Computed values

Compound	Space group	Case	Functional	Remark	E_vac − E_CBM [eV]	observed
PtOF2	Pca21	sheet, 1 layer	rVV10	-	8.50	-
(10-10)-oriented Pb6STe5 surface	P-3m1, no. 164	7.8 Å thin film	HSE06 hybrid DFT	-	4.01	-
CrGe2F6	P-1	sheet, 1 layer	LDA+U	-	2.66	-
(1 1 0)-oriented ordered MgSe0.5Te0.5 surface	I-42d, no. 122	8.8 Å thin film	HSE06 hybrid DFT	-	3.09	-
(11-20)-oriented RbLiRhF6 surface	P312, no. 149	10.5 Å thin film	r2SCAN meta-GGA	-	6.84	-
ZrTeS4	P2/m, no. 10	2D sheet, 2-layer	HISS+SOC	doubtful: the k-points may have missed a band edge, or a crossing of bands	4.68	-
(0 1 0)-oriented PbSnSSe surface	Cm, no. 8	8.5 Å thin film	GGA-PBEsol	-	4.25	-
K3Na2I5	Immm	(010) surface, 10.3 Å film	GGA-PBEsol	-	1.87	-
(1 0 0)-oriented Cs2AuBr7 surface	I4/mmm, no. 139	8.0 Å thin film	r2SCAN meta-GGA	-	5.12	-
(11-20)-oriented CdInSbS surface	R3m, no. 160	6.6 Å thin film	TM	-	3.97	-
ScSeS	P-1	(100) surface, 3.7 Å film	HSE06 hybrid DFT	-	4.24	-
(0 1 0)-oriented magnesium orthosilicate surface	Fddd, no. 70	9.3 Å thin film	r2SCAN meta-GGA	-	3.19	-
(1 0 0)-oriented ordered SrSe0.8Te0.2 surface	I4/m, no. 87	19.9 Å thin film	r2SCAN meta-GGA	-	2.21	-
(1 0 0)-oriented ordered GaAs0.5Sb0.5 surface	Pmn21, no. 31	10.4 Å thin film	HISS	-	3.90	-
Ga2O3	Pbcn	(010) surface, 7.5 Å film	GGA-PBEsol	-	5.67	Ga2O3 (β): electron affinity = 4 eV (bulk)
AlSnO3	P-31m	(10-10) surface, 8.6 Å film	mBEEF	-	4.97	-